Ge₅SSe₂Te₂ [Cm] | DFT (PBEsol) (remark: doubtful: the gap is so narrow that the bands may be inverted) | harmonic mean of the directional hole effective masses: 0.079 m_e
ZnSiN₂ [R-3m], strained +5.4% in shear between [0001] and [11-20] | DFT (PBEsol) | harmonic mean of the directional hole effective masses: 0.654 m_e | strain-induced change in total energy: 5.004 meV atom⁻¹ | shear stress: 3.385 GPa